[SevenNet-l3i5 (machine-learned potential)] Cs₂Pt₃S₂Se₂ [No. 42]: lowest optical-branch frequency at the BZ center (negative for an imaginary mode) = 37.93 cm^-1
[MACE-MPA-0 (machine-learned potential)] C₂SiW [No. 160]: lowest optical-branch frequency at the BZ center (negative for an imaginary mode) = 151.6 cm^-1